Computed values

orthorhombic MoW3Ta2N6 in Amm2, +4.5% uniaxial strain along [010], other dimensions held by GGA-PBE -> density of states within about 0.4 eV of the Fermi level 0.498 states/eV per atom, uniaxial stress, positive in tension 24.31 GPa